[r²SCAN+rVV10] RbSeH in P21/m: closest H–Se contact distance = 1.47 Å, closest Rb–Se contact distance = 3.50 Å
[DFT-r2SCAN] PdAu5 in Cmmm: nearest-neighbour spacing d(Au–Au) = 2.86 Å, closest Pd–Au contact distance = 2.86 Å
[r²SCAN+U] LiBi2MnO6 in R3: closest Mn–O contact distance = 1.88 Å, closest Li–O contact distance = 2.01 Å, closest Bi–O contact distance = 2.24 Å
[r²SCAN+rVV10] BaPdScSe3 in Pnma: closest Pd–Se contact distance = 2.47 Å, closest Sc–Se contact distance = 2.69 Å, closest Ba–Se contact distance = 3.20 Å
[DFT-r2SCAN] Sc4NiC2Bi in P-6m2: closest Sc–C contact distance = 2.26 Å, closest Sc–Ni contact distance = 2.68 Å, closest Sc–Bi contact distance = 3.21 Å
[r²SCAN+U] Ce7IrBr12 in R-3: closest Ce–Ir contact distance = 2.82 Å, closest Ce–Br contact distance = 3.01 Å
[DFT-r2SCAN] Mn7InN2 in P4/mmm: closest Mn–N contact distance = 1.97 Å, nearest-neighbour spacing d(Mn–Mn) = 2.76 Å, closest Mn–In contact distance = 2.85 Å
[DFT-r2SCAN] LaCo2Al in R-3m: closest Co–Al contact distance = 2.44 Å, closest La–Co contact distance = 2.76 Å
[DFT-r2SCAN] Pb2ZnPuO8 in C2/m: closest Pu–O contact distance = 1.85 Å, closest Zn–O contact distance = 1.95 Å, closest Pb–O contact distance = 2.14 Å
[r²SCAN+rVV10] KP7 in Pbcm: nearest-neighbour spacing d(P–P) = 2.14 Å, closest K–P contact distance = 3.43 Å
[DFT-r2SCAN] VRhPt4 in Cmc2_1: nearest-neighbour spacing d(Pt–Pt) = 2.65 Å, closest V–Pt contact distance = 2.65 Å, closest V–Rh contact distance = 2.65 Å, closest Rh–Pt contact distance = 2.66 Å
[DFT-r2SCAN] NbCoAuZn in P4mm: closest Co–Zn contact distance = 2.50 Å, closest Nb–Co contact distance = 2.64 Å, closest Au–Zn contact distance = 2.76 Å
[r²SCAN+U] Rb3U2PuO9 in P3m1: closest U–O contact distance = 2.07 Å, closest Pu–O contact distance = 2.21 Å, closest Rb–O contact distance = 3.05 Å
[DFT-r2SCAN] SrAu10In2 in Fmmm: nearest-neighbour spacing d(Au–Au) = 2.76 Å, closest Au–In contact distance = 2.84 Å, closest Sr–Au contact distance = 3.23 Å
[DFT-r2SCAN] PbYCuS3 in Pnma: closest Cu–S contact distance = 2.30 Å, closest Y–S contact distance = 2.71 Å, closest Pb–S contact distance = 3.03 Å
[DFT-r2SCAN] Ti6NbZn in P4/mmm: closest Ti–Nb contact distance = 2.86 Å, nearest-neighbour spacing d(Ti–Ti) = 2.86 Å, closest Ti–Zn contact distance = 2.86 Å
[DFT-r2SCAN] FeCo2Pt in I4/mmm: nearest-neighbour spacing d(Co–Co) = 2.59 Å, closest Fe–Pt contact distance = 2.59 Å
[DFT-r2SCAN] Pd14AuSn in Amm2: closest Pd–Au contact distance = 2.77 Å, nearest-neighbour spacing d(Pd–Pd) = 2.77 Å, closest Pd–Sn contact distance = 2.78 Å
[DFT-r2SCAN] V3P in P4_2/n: nearest-neighbour spacing d(V–V) = 2.30 Å, closest V–P contact distance = 2.35 Å
[r²SCAN+rVV10] Ba3SrBi2S in Immm: closest Sr–S contact distance = 2.78 Å, closest Ba–S contact distance = 2.88 Å, closest Ba–Bi contact distance = 3.52 Å
[r²SCAN+rVV10] SrPdSb3 in Pbcm: closest Pd–Sb contact distance = 2.75 Å, nearest-neighbour spacing d(Sb–Sb) = 3.01 Å, closest Sr–Sb contact distance = 3.34 Å
[DFT-r2SCAN] MnC4N6 in P42/mnm: closest C–N contact distance = 1.16 Å, closest Mn–N contact distance = 2.16 Å
[DFT-r2SCAN] Sc4AsTeSe2 in P2/m: closest Sc–Se contact distance = 2.67 Å, closest Sc–As contact distance = 2.70 Å, closest Sc–Te contact distance = 2.91 Å
[DFT-r2SCAN] ordered Ba0.5Sr0.5In0.5Ga0.5 in Amm2: closest In–Ga contact distance = 2.92 Å, closest Sr–Ga contact distance = 3.44 Å, closest Ba–In contact distance = 3.54 Å